DFT results

| Crystal | Symmetry | Theory | Result | measured |
|---|---|---|---|---|
| Cu$_{2}$RhF$_{6}$ | Pnnm | r2SCAN | magnetic moment at the Cu site 0.45 μ_B; magnetic moment at the Rh site -0.05 μ_B | - |
| MgPdCuIn | F-43m | r2SCAN | average interband dielectric loss factor ε″ over the 800–2500 nm band 5.5 | - |
| Ba$_{3}$Ni(CN)$_{3}$ | P6$_{3}$/m | r2SCAN | absorption cross section per unit volume of a small sphere in water from 400 to 700 nm 29 μm²/μm³; absorption cross section per unit volume of a small sphere in water from 700 to 1350 nm 4.3 μm²/μm³ | - |
| Sr$_{3}$Mn$_{2}$WO$_{9}$ | P-3m1 | HSE06 | calculated energy gap 0.00 eV | - |
| CoIr | P-6m2 | r2SCAN | energy width ΔE of the hyperbolic window 0.00 eV; average interband dielectric loss factor ε″ over the 800–2500 nm band 37 | - |
| MgZn | Pnma | r2SCAN | enthalpy of formation -0.08 eV per atom | MgZn (phase not stated): formation enthalpy -4 kcal/mol (298 K) |
| Mg$_{3}$Pd$_{4}$In | I4/mmm | r2SCAN | nearest-neighbour bond length d(Mg–Pd) 2.74 angstrom; nearest-neighbour bond length d(Pd–In) 2.77 angstrom | - |
| ScPt$_{2}$In | Fm-3m | r2SCAN | nearest-neighbour bond length d(Pt–In) 2.84 angstrom; nearest-neighbour bond length d(Sc–Pt) 2.84 angstrom | - |